Calculated properties

compound & space group & case & method & remark & result & expt. \\
\hline
In2F3 & C2/m & - & HSE06 & - & formation energy -2.11 eV per atom & - \\
CaAg$_2$SiSSe$_3$ & Cm, no. 8 & - & PBEsol & - & hole mass (harmonic mean over directions) 0.571 m_e & - \\
NiCs$_2$BrCl$_5$ & I4mm, no. 107 & -1.2% isotropic strain within the (001) plane & sX-LDA & - & computed smallest direct gap 1.608 eV & - \\
α-TeO2 & P41212 & - & WC & - & onset of strong absorption (10 per μm) 3.158 eV; reflectance at 589 nm 21.37 %; refractive index at 589 nm 2.719; extinction coefficient at 589 nm 0.000; refractive index at 193 nm 2.025; extinction coefficient at 193 nm 1.464 & refractive index 2.35 \\
CdCa$_2$O$_2$I$_2$ & C2/m, no. 12 & - & PBEsol & - & formation energy -2.00 eV per atom & - \\
intermetallic Hf$_3$Au$_5$ & P4/mmm, no. 123 & - & SevenNet-0 (machine-learned potential) & - & formation energy -0.56 eV per atom & - \\
Ba6Zn2CdIn3 & Immm & - & mBEEF & - & density of states within about 0.4 eV of the Fermi level 0.756 states/eV per atom & - \\
Cd2Ga2O5 & R3m & - & r2SCAN & - & computed band gap 0.36 eV & - \\
zirconium cobalt germanide (Zr$_2$CoGe$_2$) & C2/m, no. 12 & 15 GPa & r2SCAN & - & volume 15.4 Å³ per atom & - \\
ReW$_3$S$_7$Te & P3m1 & - & r2SCAN & doubtful & density of states within about 0.4 eV of the Fermi level 0.279 states/eV per atom; spin polarisation near the Fermi level 18.66 %; largest spin moment on one atom 0.536 μB & - \\
intermetallic Fe$_{13}$Ir$_3$ & P4/mmm, no. 123 & - & r2SCAN & - & net magnetic moment 2.42 μB per atom & - \\
cesium calcium bismuth bromide (CsCaBiBr$_6$) & P312, no. 149 & - & r2SCAN & - & volume 43.4 Å³ per atom & - \\